First-principles data

compound, space group, system, functional, remark, result
amorphous In-Zn oxide (In:Zn = 1:2), -, "Zn atom (bonded to 4 O; 3.14 Å from the defect) at an O vacancy holding one H (charge +1; as H on metal; the missing O was bonded to 4 Zn; nearest metals Zn at 1.9 Å, Zn at 1.9 Å, Zn at 2.4 Å, Zn at 3.1 Å and Zn at 3.2 Å)", r²SCAN, "not checked against measurements; a learned potential made the glass; without the cell's charged background, about 0.2 eV higher per unit of positive charge; with the core hole its sign may differ", initial-state Zn 1s core-level binding energy shift relative to the Zn average in the defect-free film 0.26 eV; change in the atom's initial-state Zn 1s binding energy on introducing the defect 0.19 eV
polar o-Hf0.5Zr0.5O2 with 3.12% of the cations replaced by Zn and 1.56% of the O sites left vacant as compensation, -, "in-plane lattice fixed to the polar phase's (111) plane at 0% biaxial strain, most stable orientation of this phase, one Zr16Hf15ZnO63 special quasirandom structure", HSE06 on r2SCAN+rVV10 geometries, not checked against measurements, calculated energy band gap (counting any defect levels) 5.1 eV
4H-silicon carbide, No. 186, "Ga–S complex (Ga_Si–S_C), lowest-energy structure taken separately for each charge", HSE, its two charges lie on unlike sites or axes; not checked against measurements, "(0/+1) defect level above the top of the valence band 2.90 eV; pressure dependence of the (+1/0) level above E_V, d(E_T − E_V)/dP 6 meV/GPa; d[E_C − ε(+1/0)]/dP -3 meV/GPa"
reaction AlH3(N(CH3)3)* → AlH3* + N(CH3)3* on Al-terminated RuAl(100) precovered with 5.6 Cl per nm², -, periodic surface cell of 1.07 square nanometres, optB88-vdW//rev-vdW-DF2, "the same calculation in rev-vdW-DF2 missed its lab check on clean surfaces' barriers; the search may have missed a lower arrangement of the layer; no saddle, and the path may rise further", "top of the proposed energy profile, referenced to the adsorbed reactant 1.40 eV; maximum energy along the proposed reaction path, relative to the gas-phase reactant -1.82 eV"
reactant-side complex on the gas-phase abstraction pathway from RhH(CO)4 + Br to Rh(CO)4 + HBr, -, in the doublet electronic state, ωB97M-V//ωB97X-D3(BJ), not checked against measurements, "enthalpy minus the summed enthalpies of the isolated reactants, all at 298 K -71.8 kJ mol⁻¹"
α-cristobalite SiO2(101) with a single-silanol surface concentration of 4.9 × 10¹⁴ cm⁻², -, "reaction O-H* + BF3 → O-BF2* + HF (first ligand exchange), computational cell spanning 1.63 nm^2", transition-state theory on HSE06-D3(BJ)//r2SCAN+rVV10 with a ωB97M-V cluster correction, r2SCAN+rVV10 missed its lab check on barriers, "log10 k for the surface reaction of the adsorbed reactant (k in s⁻¹, 300 °C) 6.1; log10 k for the surface reaction of the adsorbed reactant (k in s⁻¹, 400 °C) 6.9"
polar o-HfO2 with 6.25% of the cations replaced by Tm and 1.56% of the O sites left vacant as compensation, -, "σ = 0, Hf30Tm2O63 SQS (one configuration), lowest path found for P reversal of 32 f.u., no constraint on the path", GGA-PBEsol, not checked against measurements, switching barrier E_b 51.5 meV per formula unit
AlSb (aluminum antimonide), -, "Zr replacing Al (Zr_Al), charge state +1, free-carrier scattering neglected", r2SCAN + T-matrix and Boltzmann transport, this method missed its lab check on dopants that give free carriers; the defect's scattering is probably a little low, κ_L at 300 K with 1 × 10¹⁷ defects/cm³ 62.5 W/m·K; 300 K lattice thermal conductivity at a defect density of 1E18 cm-3 60.3 W/m·K; κ_L at 300 K with 1 × 10¹⁹ defects/cm³ 47.5 W/m·K; 300 K lattice thermal conductivity at a defect density of 1E20 cm-3 22.2 W/m·K; lattice thermal conductivity at 300 K for a defect concentration of 1 × 10²¹ cm⁻³ 7.24 W/m·K
β-Ga2O3, C2/m, "Ir on Ga's site, charge 0, on the Ga site with 6 O at 1.94 to 2.07 Å", r²SCAN, such values missed their lab check, "initial-state O 1s core-level binding-energy shift relative to the perfect crystal (single atom 2.0 Å from the defect center, lower value of the 2 inequivalent sites at that distance) 0.01 eV; O 1s BE(defective) − BE(pristine), initial state only, single atom, higher-valued of 2 kinds of site at 2.0 Å from the defect centre 0.38 eV; oxygen 1s initial-state chemical shift in binding energy, referenced to the perfect lattice and averaged over the 2 atoms in the lower-valued of 2 distinct sets lying 2.1 Å from the centre of the defect 0.19 eV; average initial-state O 1s core-level shift (CLS, binding-energy scale) from pristine bulk for 2 atoms in the shell 2.1 Å from the defect center, higher in value of the shell's 2 environments 0.39 eV; initial-state O 1s core-level shift ΔE_B with respect to the perfect crystal for the atom at 3.4 Å from the defect centre 0.10 eV"
cleavage of AlClI2* into AlClI* and I* on Al/Cu-terminated η2-CuAl(001) (setting with b shortest and a longest), -, -, r2SCAN+rVV10//rev-vdW-DF2, the same calculation in rev-vdW-DF2 missed its lab check, E_a from the adsorbed reactant 0.45 eV; energy of the activated complex relative to the reactant in the gas phase -2.08 eV
Ir(EtCp)(cod) adsorbed on Ir(211) precovered with 7.7 O per nm², -, "1.82 nm² cell, cod: 1,5-cyclooctadiene", RPBE//rev-vdW-DF2, "the same calculation in rev-vdW-DF2 missed its lab check on clean surfaces; an adsorbate's ring lies on the surface, and has nearly left its metal; it binds differently on the clean surface", adsorption energy difference from the bare surface (positive if weaker) 0.24 eV
hydroxylated monoclinic HfO2 (001) facet with 7.6 μ-OH groups per nm², -, "surface O atom (bonded to Hf, and to Hf of the adsorbate; 0.7 Å above the adsorbate-free surface's top heavy atom) beside the adsorbed product of the step O-H* + (O)2Hf(NMe2)2* → (O)3Hf(NMe2)* + HNMe2 (earlier: Hf(NMe2)4 binds at O-H and loses NMe2 as HNMe2, then the grafted group loses NMe2 as HNMe2 to another O-H), adsorption density 0.95 nm⁻²", HSE06 ΔSCF on r2SCAN+rVV10 geometries, "its lab check passed, but had no case like this; the product may have lower forms", "O 1s BE (vs. E_vac of the adsorbate-free surface, one-point calibration to experiment) 534.26 eV; ΔBE(O 1s) vs. the substrate peak -1.05 eV"
AlCl3 adsorbed on Al-terminated θ-CuAl2(001) precovered with 2.2 hexafluoroacetylacetonate groups per square nanometre, -, "1.83 nm² cell, hfac: hexafluoroacetylacetonate", rev-vdW-DF2, this method missed its lab check on clean surfaces; the layer rearranges into a lower form than its reference; the search may have missed a lower arrangement of the layer; the clean surface's cell may differ in width, adsorption energy difference from the bare surface (positive if weaker) 0.65 eV
the reaction Ni(CH2CHCH2)(Cp)* → Ni(cyclo[CCHCHCHCH])(CH2CHCH2)* + H* on Si-terminated NiSi2(111) precovered with 5.2 CH2CHCH2 per nm², -, 1.15 nm² cell, r2SCAN+rVV10//rev-vdW-DF2, the same calculation in rev-vdW-DF2 missed its lab check on clean surfaces' barriers; the layer has a lower arrangement that the search missed; the saddle has no imaginary mode on a rigid slab; the surface itself rearranges; counts from the reactant's rearranged layer; the search may have missed a lower arrangement of the layer; a lower path may have been missed, energy of the activated complex relative to the reactant in the gas phase 2.01 eV
alpha-aluminum oxide, -, "W interstitial (W_i), spin state with total moment 0 μB for defect charge 0 and 1 μB for defect charge -1", HISS, "a lower electronic state was found; one charge is never the lowest (negative U); one vibration describes it poorly; from an extrapolated curve; such barriers missed their lab check, and real ones can be far lower", "classical electron trapping barrier from configuration-coordinate potential energy curves, defect charge 0 before capture 0.70 eV; ΔE_b for e⁻ capture (Marcus), initial charge state 0 0.27 eV; Marcus hole-capture barrier, q = -1 1.98 eV"
"amorphous multicomponent oxide with In, Ga and Zn cations in a mole ratio of 3:1:1", -, "In atom (bonded to 4 O; 3.08 Å from the defect) at an O vacancy (charge 0; the missing O was bonded to 2 In and 1 Ga; nearest metals In at 1.6 Å, Ga at 1.7 Å, In at 2.2 Å, In at 3.1 Å and Zn at 3.5 Å)", r²SCAN, "such values missed their lab check, which had only other elements; a learned potential made the glass", ¹¹⁵In quadrupole coupling C_Q (eQV_zz/h) 204 MHz; quadrupolar asymmetry 0.26
"amorphous multicomponent oxide with In, Ga and Zn cations in a mole ratio of 1:4:1", -, "O atom (neighbours Ga at 1.86 Å (which has 4 O), Ga at 1.92 Å (5 O), In at 2.09 Å (5 O)), quenched structure 2, no defects, broadening of 1 eV, energy axis shifted so the ZnO peak matches experiment", LAK with a full core hole on r2SCAN geometries, such values missed their lab check; a learned potential made the glass, O K-edge XANES onset energy at σ = 0.25 Mb 532.54 eV; O K-edge absorption centroid position in the 528–548 eV window 538.62 eV; 1st peak energy in O K-XANES (of 2 peaks) 533.6 eV; O K-edge absorption peak energy (2nd of 2 peaks) 536.6 eV
"lone F ad-atom directly on MgO(100), with no layer in between", -, -, transition-state theory on PBEsol with r2SCAN+rVV10's prefactor, "the same calculation in r2SCAN+rVV10 missed its lab check on barriers; only a scale, as the barrier is under 3 kT", single-path hopping rate in the most favourable direction at 25 °C 1.8e+12 s⁻¹; single-path hopping rate in the most favourable direction at 100 °C 2.1e+12 s⁻¹; single-path hopping rate in the most favourable direction at 250 °C 2.5e+12 s⁻¹; single-path hopping rate in the most favourable direction at 400 °C 2.7e+12 s⁻¹
amorphous In-Ga-Zn oxide (In:Ga:Zn = 1:1:2), -, "Ga atom (bonded to 4 O; 3.81 Å from the defect) at an O vacancy holding one H (charge -1; as H on metal; the missing O was bonded to 1 In, 1 Ga and 2 Zn; nearest metals In at 1.7 Å, Zn at 2.1 Å, Zn at 2.2 Å, Ga at 2.6 Å and Ga at 3.5 Å)", HSE06 on r2SCAN geometries, "such values missed their lab check; a learned potential made the glass; metals trap two of the electrons, and in HSE06 such forms are almost never as stable as charge +1", nuclear quadrupole coupling constant C_Q of ⁷¹Ga 9.0 MHz
"monolayer of MoS2, then modified (S replaced by Cl: 1.4 per nm²)", -, "recoil ejection of Mo from the surface, kick along the outward normal to the Mo atom, which has 5 Mo-S and 1 Mo-Cl bonds to the surface and lies 1.77 Å below the highest atom, 1.40 nm² cell at 0 K", r2SCAN molecular dynamics, not checked against measurements, "residual outward E_trans of escaped MoCl (est., E_recoil = 15.7 eV) 0.79 eV"
bare (0001)-oriented slab of hexagonal La2O3, -, "surface O atom (bonded to O and 3 La; 1.4 Å below the adsorbate-free surface's top heavy atom) beside reacted ClF3 (split into ClF (on La) and 2 × F (on La)), adsorption density 0.83 nm⁻²", PBEsol ΔSCF on r2SCAN+rVV10 geometries, "its lab check passed, but had no case like this; the substrate's O line converged slowly; other products may be lower; a little less sure, as it converged slowly", ΔBE(O 1s) vs. the substrate peak 2.93 eV
CH3OH* + I* → CH3O* + HI* on Mo(111), -, -, optB88-vdW//rev-vdW-DF2, the same calculation in rev-vdW-DF2 missed its lab check; the top lies below the separated reactants or products, activation barrier with respect to the separately adsorbed reactants 1.30 eV
a shorted capacitor of polar (Pca21) Hf0.5Zr0.5O2 (001) between C-ended TaC(111) electrodes, -, "8 cation planes thick, ordered alloy, rock-salt TaC strained to fit the film, single domain, polarization counted from cubic fluorite", LDA on r2SCAN+rVV10 geometries, the same calculation in r2SCAN+rVV10 missed its lab check; an electrode reconstructed; an interface reacted; includes any change in the interface's bonding, electron barrier change ΔΦ_n upon polarization switching (away from the electrode minus toward it) -0.55 eV
amorphous In-Ga oxide (In:Ga = 1:1), -, "O atom (bonded to 2 In and 1 Ga at 1.93 to 2.17 Å), defect-free, quenched sample 7", HSE06 on r2SCAN geometries, such values missed their lab check; a learned potential made the glass, ¹⁷O C_Q 6.24 MHz